First-principles data

Ba2Bi2O2TeS2 (C2/m) | TPSS (remark: doubtful: it includes the strain energy of another functional's geometry) | energy of mixing from Ba2Bi2O2S3 and Ba2Bi2O2Te3 in the C2/m structure: 29.56 meV/atom